Calculated properties

Calculations on orthorhombic AgBiSeF<sub>2</sub> (space group No. 63) with r2SCAN shifted to the HSE06 gap yield a long-wavelength refractive index of 2.29, an optical dielectric constant of 5.25, an index of refraction n for 589 nm light of 2.44, a long-wavelength birefringence of 0.254, a birefringence at a wavelength of 589 nm of 0.324 and an Abbe coefficient of 11.
Calculations on tetragonal Na<sub>2</sub>Mg<sub>2</sub>BiP (space group No. 99) with r2SCAN shifted to the HSE06 gap yield a long-wavelength refractive index of 2.90, an optical dielectric constant of 8.38, an index of refraction n for 589 nm light of 3.46, a long-wavelength birefringence of 0.080, a birefringence at a wavelength of 589 nm of 0.275 and an energy at which direct absorption first reaches 1 per micrometre of 1.10 eV.
Calculations on BaSr(SO4)2 (space group P-3m1) with r2SCAN shifted to the HSE06 gap yield a long-wavelength refractive index of 1.55, an optical dielectric constant of 2.41, an index of refraction n for 589 nm light of 1.56, a long-wavelength birefringence of 0.020, a birefringence at a wavelength of 589 nm of 0.021 and an Abbe coefficient of 77.
With r2SCAN shifted to the HSE06 gap + spin-orbit coupling, we obtain for Ag2PbCdCl6 (space group R-3) a long-wavelength refractive index of 1.97, an optical dielectric constant of 3.87, an index of refraction n for 589 nm light of 2.03, a long-wavelength birefringence of 0.024, a birefringence at a wavelength of 589 nm of 0.028 and an Abbe coefficient of 21.
Calculations on monoclinic YYbCl6 (space group C2) with r2SCAN+rVV10 shifted to the HSE06 gap yield a long-wavelength refractive index of 1.69, an optical dielectric constant of 2.84, an index of refraction n for 589 nm light of 1.71, a long-wavelength birefringence of 0.028, a birefringence at a wavelength of 589 nm of 0.031 and an Abbe coefficient of 30.
Calculations on triclinic C<sub>10</sub>H<sub>6</sub>CoN<sub>6</sub>NaO<sub>8</sub> (space group No. 2) with r2SCAN+rVV10 shifted to the HSE06 gap yield a long-wavelength refractive index of 1.87, an optical dielectric constant of 3.49, an index of refraction n for 589 nm light of 1.94, a long-wavelength birefringence of 0.350, a birefringence at a wavelength of 589 nm of 0.364 and an Abbe coefficient of 16.
With r2SCAN+rVV10 shifted to the HSE06 gap, we obtain for orthorhombic Na<sub>2</sub>MnSe<sub>2</sub> (space group No. 72) a long-wavelength refractive index of 2.18, an optical dielectric constant of 4.75, an index of refraction n for 589 nm light of 2.32, a long-wavelength birefringence of 0.126, a birefringence at a wavelength of 589 nm of 0.156 and an Abbe coefficient of 11.
With r2SCAN+rVV10 shifted to the HSE06 gap, we obtain for Fe(BC4N4)2·2H2O (space group I-42d) a long-wavelength refractive index of 1.60, an optical dielectric constant of 2.55, an index of refraction n for 589 nm light of 1.62, a long-wavelength birefringence of 0.047, a birefringence at a wavelength of 589 nm of 0.056 and an Abbe coefficient of 39.
With r2SCAN+rVV10 shifted to the HSE06 gap, we obtain for monoclinic BaSr<sub>5</sub>Te<sub>6</sub> (space group No. 12) a long-wavelength refractive index of 2.33, an optical dielectric constant of 5.42, an index of refraction n for 589 nm light of 2.50, a long-wavelength birefringence of 0.001, a birefringence at a wavelength of 589 nm of 0.001 and an energy at which direct absorption first reaches 1 per micrometre of 3.06 eV.
Calculations on triclinic C<sub>6</sub>H<sub>17</sub>Cl<sub>2</sub>N<sub>3</sub>O<sub>5</sub>Pt (space group No. 2) with r2SCAN+rVV10 shifted to the HSE06 gap yield a long-wavelength refractive index of 1.73, an optical dielectric constant of 3.00, an index of refraction n for 589 nm light of 1.77, a long-wavelength birefringence of 0.097, a birefringence at a wavelength of 589 nm of 0.108 and an Abbe coefficient of 30.
With r2SCAN+U shifted to the HSE06 gap, we obtain for triclinic Li<sub>3</sub>V(PO<sub>4</sub>)<sub>2</sub> (space group No. 2) a long-wavelength refractive index of 1.71, an optical dielectric constant of 2.94, an index of refraction n for 589 nm light of 1.73, a long-wavelength birefringence of 0.073, a birefringence at a wavelength of 589 nm of 0.083 and an Abbe coefficient of 48.
With r2SCAN shifted to the HSE06 gap, we obtain for tetragonal promethium trifluoride (space group No. 139) a long-wavelength refractive index of 1.69, an optical dielectric constant of 2.84, an index of refraction n for 589 nm light of 1.70, a long-wavelength birefringence of 0.019, a birefringence at a wavelength of 589 nm of 0.020 and an Abbe coefficient of 83.
With r2SCAN+U shifted to the HSE06 gap, we obtain for CoFe(PO4)2 (space group P21/m) a long-wavelength refractive index of 1.93, an optical dielectric constant of 3.72, an index of refraction n for 589 nm light of 2.04, a long-wavelength birefringence of 0.260, a birefringence at a wavelength of 589 nm of 0.386 and an Abbe coefficient of 7.9.
With r2SCAN shifted to the HSE06 gap, we obtain for tetragonal Mg2Li2RbF7 (space group I4/mmm) a long-wavelength refractive index of 1.41, an optical dielectric constant of 1.99, an index of refraction n for 589 nm light of 1.42, a long-wavelength birefringence of 0.002, a birefringence at a wavelength of 589 nm of 0.002 and an Abbe coefficient of 130.
With r2SCAN shifted to the HSE06 gap, we obtain for BaCaCoN2 (space group C2/m) a long-wavelength refractive index of 2.71, an optical dielectric constant of 7.36, an index of refraction n for 589 nm light of 3.44, a long-wavelength birefringence of 0.486, a birefringence at a wavelength of 589 nm of 0.940 and an energy at which direct absorption first reaches 1 per micrometre of 1.62 eV.
With r2SCAN+rVV10 shifted to the HSE06 gap, we obtain for monoclinic Rb<sub>2</sub>Ag<sub>2</sub>BaCl<sub>6</sub> (space group No. 12) a long-wavelength refractive index of 1.67, an optical dielectric constant of 2.81, an index of refraction n for 589 nm light of 1.70, a long-wavelength birefringence of 0.057, a birefringence at a wavelength of 589 nm of 0.061 and an Abbe coefficient of 37.